Calculated properties

According to DFT (PBEsol), the (10-10) surface of Co3Zn (R-3m) (5.8 Å film) has an average distance from each atom to its closest neighbor of 2.384 Å, a film thickness t from the outermost nuclear positions of 4.919 Å and a smallest interatomic separation of 2.305 Å. According to DFT (r2SCAN), Al₆BP₇ (#160) has a cell length a of 3.790 Å and a c-axis lattice parameter of 65.39 Å. According to vdW-DF-cx, a S_O center (site 1 of 2) in chromium difluoride dioxide (#14) (on 1 of 16 sublattice sites) (remark: doubtful: it includes the strain energy of another functional's geometry) has a substitution energy of 2.00 eV. At the HLE17 level, a slab model of the (110) surface of intermetallic PdNiCu₄ (slab thickness of about 9 Å) shows a vacuum work function of 5.08 eV. According to r2SCAN+D3(BJ), a v_Zn (q = 0) center (14-fold site) in intermetallic ScCu₂Zn₁₀ (#2) (pure-element reservoirs, 26-atom supercell) (remark: doubtful: it includes the strain energy of another functional's geometry) has a defect formation energy of 1.28 eV. At the SCAN+rVV10 level, a Cl_S center in Sc₅Sb₃S (#162) (on 1 of 6 sublattice sites) shows a DOS near E_F (about ±0.4 eV) of 0.665 states/eV per atom. At the HISS level, the barium palladium zinc antimonide BaPdZnSb₂ (#67) shows a DOS near E_F (about ±0.4 eV) of 0.203 states/eV per atom. At the DFT (r2SCAN) level, Mg₂Pb₃Se₃TeS (#44) shows a hole effective mass m_h* harmonically averaged over directions of 0.182 m₀ and a median optical transition energy E_med of 3.377 eV. At the DFT (r2SCAN) level, Cu₂ZnGeS₂Te₂ (#42) shows a DOS near E_F (about ±0.4 eV) of 0.116 states/eV per atom. At the hybrid DFT (HSE06) level, intermetallic TiCu₂ (100) (#63) (film 11.8 angstroms in thickness) shows a theoretical band-gap energy of 0.00 eV. According to MS2, Y substituting for Ca in CaBiO2I (I4mm) (1 in 5) has a theoretical maximum gap around the Fermi energy of 2.231 eV and a theoretical HOMO-LUMO energy gap ΔE_HL of 0.000 eV. At the DFT (PBEsol) level, ZrRh8Sb2 (Immm) shows a DOS near E_F (about ±0.4 eV) of 0.801 states/eV per atom, an isotropic shear modulus μ (Hill approximation) of 79.47 GPa, an aggregate Young's modulus Y (VRH) of 210.9 GPa, a ν_H of 0.327, a longitudinal wave speed c_L in a polycrystal of 5.282 km s⁻¹ and a transverse elastic wave velocity in the polycrystal of 2.678 km s⁻¹. According to r2SCAN+D4, an Acᵢ (q = 0) center in LiAcSbH (#156) (pure-element reservoirs, 32-atom supercell) has a defect formation energy of 6.72 eV. According to DFT (r2SCAN), NiCu4Al5 (P4/mmm) has a heat of formation of -0.30 eV atom⁻¹. At the hybrid DFT (HSE06) level, intermetallic ScPdAu₄ (010) (#12) (film 4.3 angstroms in thickness) shows a DOS near E_F (about ±0.2 eV) of 0.459 states/eV per atom. At the rVV10 level, a P_S center (site 1 of 4) in TiMo₃S₄Se₄ (#156) (on 1 of 16 sublattice sites) shows a DOS near E_F (about ±0.4 eV) of 0.233 states/eV per atom. According to DFT (r2SCAN), a Se_Te (q = 0) center in a sheet of Mo₂Se₃Te (pure-element reservoirs, 36-atom supercell) has a defect formation energy of -0.76 eV. According to optPBE-vdW, a neutral Ti vacancy (6-fold site) in Ti10NiSnSb4 (C2) (32-atom cell, from the pure elements) (remark: doubtful: it includes the strain energy of another functional's geometry) has a defect formation energy of 1.38 eV. According to r2SCAN+rVV10, a Sn_Sb center (site 2 of 3) in Ge₂BiSb₃Te₈ (#8) (on 1 of 9 sublattice sites) has a cell length a of 7.383 Å, a b-axis lattice constant of 4.256 Å, a c-axis lattice parameter of 27.94 Å, a mean distance between the dopant and its 6 nearest neighbours of 3.101 Å and a per-atom volume change ΔV/V_0 of -0.698 %. According to DFT (PBEsol), a C_N center (4-fold site) in Li₄Ca₃Si₂N₆ (#12) (on 1 of 12 sublattice sites) has a substitution energy of 3.59 eV. According to DFT (r2SCAN), the (10-10) surface of Pd6SiSb2 (P-62m) (18.1 Å film) has an E_surf of 0.84 J/m^2. According to DFT (PBEsol), intermetallic ErGa (#63) has a theoretical band-gap energy of 0.00 eV. At the DFT (r2SCAN) level, a Cr_Mo center in molybdenum mononitride (#156) (on 1 of 18 sublattice sites) shows a DOS near E_F (about ±0.4 eV) of 0.524 states/eV per atom, a DOS spin polarization near E_F of 2.29 %, a total magnetization of the cell of 2.773 μ_B and a highest spin moment of any atom of 2.720 μ_B. At the SOGGA11 level, Fe8Ni2InGa3 (Pm) shows a DOS near E_F (about ±0.4 eV) of 0.651 states/eV per atom, a DOS spin polarization near E_F of 5.83 % and a highest spin moment of any atom of 2.195 μ_B.